formula  case  functional  remark  widest angle at molybdenum between two Mo–C bonds [deg]
gaseous MoBr(CO)4⁺  singlet, cation of: bromotetracarbonylmolybdenum  ωB97X-D3(BJ)  a ground state's spin is unsure  120